diamond cubic Si (Fd-3m), interstitial Cr, charge +1, spin 5/2, about Td symmetry, nucleus: Si with 4 Si at 2.35 to 2.36 Å, 5.95 Å from the atom with the most spin, mean of 12 alike; PBEsol on HSE06 geometries; integrated spin magnetization in the atom's Voronoi volume: 0.011 electrons